Simulation summary

Crystal & Space group & System & Theory & Result & experimental value \\
\hline
ordered ZnS0.5Te0.5 & R3m, No. 160 & +2.25% uniaxial strain along [0001] & PBE & cell length a 4.090 Å; unit-cell parameter c 20.60 Å; crystal density 4.847 g/cc; mean nearest-neighbor separation 2.451 Å; minimum distance from Zn to its nearest neighbors 2.368 Å; maximum first-shell Zn–neighbour separation r_max 2.693 Å & - \\
tungsten ditelluride & - & sheet & PBEsol & cell length a 3.429 Å; unit cell dimension b 6.240 Å; mean nearest-neighbor separation 2.728 Å; distance between the outermost atomic planes 4.157 Å & - \\
ZrGe3Si2N8 & C2 & +1.5% biaxial strain in the (001) plane & PBEsol & cell length a 9.810 Å; unit cell dimension b 6.787 Å; unit-cell parameter c 6.628 Å; crystal density 4.945 g/cc; mean nearest-neighbor separation 1.791 Å; minimum distance from Zr to its nearest neighbors 2.024 Å & - \\
ZrTi3O8 & Pm & -2% uniaxial strain along [100] & PBEsol & cell length a 5.916 Å; unit cell dimension b 3.775 Å; unit-cell parameter c 9.253 Å; crystal density 2.916 g/cc; mean nearest-neighbor separation 1.854 Å; minimum distance from Zr to its nearest neighbors 1.929 Å & - \\
HfZrWC & P-6m2, No. 187 & -3% uniaxial strain along [0001] & r2SCAN & cell length a 3.151 Å; unit-cell parameter c 15.00 Å; crystal density 11.99 g/cc; mean nearest-neighbor separation 2.408 Å; minimum distance from Zr to its nearest neighbors 3.041 Å; maximum first-shell Zr–neighbour separation r_max 3.181 Å & - \\
TiTaRuCo & P4mm, No. 99 & - & PBE & cell length a 3.079 Å; unit-cell parameter c 6.186 Å; crystal density 11.01 g/cc; mean nearest-neighbor separation 2.645 Å & - \\
Y2Re4SiGeC2 & Amm2, No. 38 & -2.4% biaxial strain in the (001) plane & r2SCAN & cell length a 7.173 Å; unit cell dimension b 3.868 Å; unit-cell parameter c 11.11 Å; crystal density 11.29 g/cc; mean nearest-neighbor separation 2.191 Å; minimum distance from C to its nearest neighbors 1.935 Å & - \\
AuSbSSe & R3m, No. 160 & at 1 GPa & PBEsol & cell length a 4.080 Å; unit-cell parameter c 22.73 Å; crystal density 6.533 g/cc; mean nearest-neighbor separation 2.399 Å; minimum distance from Se to its nearest neighbors 2.373 Å; maximum first-shell Se–neighbour separation r_max 2.373 Å & - \\
WTiSi2 & Imm2 & +0.5% uniaxial strain along [001] & PBEsol & cell length a 3.083 Å; unit cell dimension b 7.829 Å; unit-cell parameter c 4.793 Å; crystal density 8.265 g/cc; mean nearest-neighbor separation 2.563 Å; minimum distance from W to its nearest neighbors 2.560 Å & - \\
Mo3SnS8 & Pmm2 & -1.2% biaxial strain in the (010) plane & PBE+D3(BJ) & cell length a 3.186 Å; unit cell dimension b 11.97 Å; unit-cell parameter c 5.725 Å; crystal density 5.042 g/cc; mean nearest-neighbor separation 2.418 Å; minimum distance from Mo to its nearest neighbors 2.395 Å & - \\
Sn4Ge2Se3Te3 & P2/m, No. 10 & at 4 GPa & r2SCAN & cell length a 7.257 Å; unit cell dimension b 4.194 Å; unit-cell parameter c 10.32 Å; crystal density 6.555 g/cc; mean nearest-neighbor separation 2.943 Å; minimum distance from Te to its nearest neighbors 2.870 Å & - \\
HfZrTi2Si4 & Pmmm, No. 47 & - & r2SCAN & cell length a 3.759 Å; unit cell dimension b 4.441 Å; unit-cell parameter c 7.711 Å; crystal density 6.163 g/cc; mean nearest-neighbor separation 2.687 Å; minimum distance from Hf to its nearest neighbors 2.681 Å & - \\
AlN & P-6m2 & started as P-6m2 & rVV10 & cell length a 3.151 Å; unit-cell parameter c 5.972 Å; crystal density 2.651 g/cc; mean nearest-neighbor separation 1.819 Å; shortest interatomic distance involving Al 1.819 Å & AlN (P63mc): density = 3.255 g/cm³ \\
PdNi2 & Immm, No. 71 & -2% biaxial strain in the (010) plane & PBEsol & cell length a 2.553 Å; unit cell dimension b 3.620 Å; unit-cell parameter c 7.621 Å; crystal density 10.55 g/cc; mean nearest-neighbor separation 2.510 Å; minimum distance from Pd to its nearest neighbors 2.510 Å & - \\
InGaPSb & Pm, No. 6 & -0.75% biaxial strain in the (001) plane & PBE & cell length a 7.035 Å; unit cell dimension b 4.238 Å; unit-cell parameter c 7.481 Å; crystal density 5.022 g/cc; mean nearest-neighbor separation 2.526 Å; minimum distance from Ga to its nearest neighbors 2.395 Å & - \\
Y12Fe6Pb & Im-3, No. 204 & - & PBE & cell length a 9.774 Å & - \\
OsCoSi4 & Cmce, No. 64 & - & PBE & cell length a 10.30 Å; unit cell dimension b 7.966 Å; unit-cell parameter c 8.058 Å & - \\
Hf5CN4 & R-3m, No. 166 & -1.5% uniaxial strain along [1-100] & PBE & cell length a 3.194 Å; unit-cell parameter c 39.58 Å; crystal density 13.56 g/cc; mean nearest-neighbor separation 2.254 Å; minimum distance from N to its nearest neighbors 2.248 Å; maximum first-shell N–neighbour separation r_max 2.320 Å & - \\
KScHf2O6 & Amm2, No. 38 & - & r2SCAN & cell length a 8.136 Å; unit cell dimension b 5.659 Å; unit-cell parameter c 5.919 Å; crystal density 6.544 g/cc; mean nearest-neighbor separation 2.085 Å & - \\
Ti4MoC5 & R-3m & +0.5% uniaxial strain along [0001] & PBE & cell length a 3.057 Å; unit-cell parameter c 37.93 Å; crystal density 5.639 g/cc; mean nearest-neighbor separation 2.166 Å; minimum distance from Mo to its nearest neighbors 2.177 Å; maximum first-shell Mo–neighbour separation r_max 2.177 Å & - \\
MgZn3O4 & Amm2 & -2% uniaxial strain along [100] & PBEsol & cell length a 3.198 Å; unit cell dimension b 7.871 Å; unit-cell parameter c 7.860 Å; crystal density 4.774 g/cc; mean nearest-neighbor separation 1.940 Å; minimum distance from Zn to its nearest neighbors 1.937 Å & - \\
ordered RuGe0.5Si0.5 & P2_1, No. 4 & +1.5% uniaxial strain along [100] & PBEsol & cell length a 4.826 Å; unit cell dimension b 4.736 Å; unit-cell parameter c 4.745 Å; crystal density 9.275 g/cc; mean nearest-neighbor separation 2.413 Å; minimum distance from Ge to its nearest neighbors 2.433 Å & - \\
Ga2Al2As3Bi & Pm, No. 6 & -1% uniaxial strain along [100] & PBE & cell length a 7.171 Å; unit cell dimension b 4.196 Å; unit-cell parameter c 7.259 Å; crystal density 5.046 g/cc; mean nearest-neighbor separation 2.516 Å; minimum distance from Al to its nearest neighbors 2.463 Å & - \\
InLiO & P4/mmm, No. 123 & -1.5% biaxial strain in the (001) plane & PBEsol & cell length a 2.938 Å; unit-cell parameter c 4.474 Å; crystal density 5.922 g/cc; mean nearest-neighbor separation 2.131 Å; minimum distance from In to its nearest neighbors 2.237 Å; maximum first-shell In–neighbour separation r_max 2.237 Å & - \\